Computed values

We ran TM on orthorhombic WMoIrAl [Pmmm, #47] and found that its formation enthalpy is -0.25 eV per atom.
When GaSiP [R3m] is calculated with DFT (PBEsol), the formation enthalpy is -0.25 eV per atom.
When hexagonal SrMgSi4 [P6/mmm, #191] is calculated with DFT (PBEsol), the formation enthalpy is -0.16 eV per atom.
We ran DFT (r2SCAN) on AlTiTa [P4/nmm] and found that its formation enthalpy is -0.13 eV per atom.